{"formula": "La2AuSn", "sg": "#38", "xc": "r2SCAN", "ρλ along the worst axis [×10⁻¹⁶ Ω m²]": 37.0}
{"formula": "Cs5AgO2Te", "sg": "#123", "xc": "r2SCAN+rVV10 shifted to the HSE06 gap", "calculated offset of the absorption onset above the band gap [eV]": 0.66, "direct absorption edge (α = 10 μm⁻¹) [eV]": 3.43, "direct contribution to the absorption coefficient at 589 nm [per μm]": 0.00, "maximum theoretical PV efficiency for a 0.5-micrometer-thick absorber (direct absorption only) [%]": 4.4}
{"formula": "Sr2PdPt", "sg": "Fm-3m", "xc": "r2SCAN", "average Bader volume per Sr atom [Å³]": 18.2, "average Bader volume per Pd atom [Å³]": 29.2, "average Bader volume per Pt atom [Å³]": 33.5}
{"formula": "TaNbPtAu", "sg": "#99", "xc": "r2SCAN", "average Bader charge of Ta [e]": 1.06, "average Bader charge of Nb [e]": 0.92, "average Bader charge of Pt [e]": -1.11, "average Bader charge of Au [e]": -0.87}